First-principles data

Q: What does rMS-RPBEl give for the Pt-Cu compound Pt<sub>2</sub>Cu (space group I4<sub>1</sub>/amd)?
A: The theoretical E<sub>gap</sub> is 0.00 eV.